Simulation summary

| Formula | Case | Functional | Remark | Result |
|---|---|---|---|---|
| surface-hydroxylated m-ZrO2(-111) (4.5 OH_br/nm²) | surface Zr atom (bonded to 6 O, and to Cl of the adsorbate; 1.5 Å below the adsorbate-free surface's top heavy atom; one of 2 alike) beside intact adsorbed HfCp2Cl2, surface coverage 0.75 nm⁻² | PBEsol ΔSCF on r2SCAN+rVV10 geometries | its lab check passed, but had no case like this; partly dissociated, with a bond stretched by over 18%; at best metastable, as a reacted form is lower; a bond of the surface opens; less sure for a transition metal in a compound | Zr 3d5/2 relative binding energy (substrate line set to zero) 0.09 eV |
| α-cristobalite SiO2(101) at a surface fluorine coverage of 4.9 nm⁻² | Zr atom (in C9H17N2Zr; bonded to 2 N and 5 C, and to F of the surface) of reacted ZrCp(NMe2)3 (split into C9H17FN2Zr (with F from the slab, with no bond to the surface) and C2H6N (on Si)), surface coverage 0.61 nm⁻² | r2SCAN ΔSCF on r2SCAN+rVV10 geometries | not checked against measurements; other products may be lower; less sure for a transition metal in a compound | core-electron binding-energy shift, Zr 3d5/2, relative to Zr bonded to 3 N and 5 C in ZrCp(NMe2)3 gas 0.98 eV; initial-state part of the Zr 3d5/2 shift (relative to Zr bonded to 3 N and 5 C in gaseous ZrCp(NMe2)3) 1.26 eV; final-state (screening) part of the Zr 3d5/2 shift (relative to Zr bonded to 3 N and 5 C in gaseous ZrCp(NMe2)3) -0.28 eV |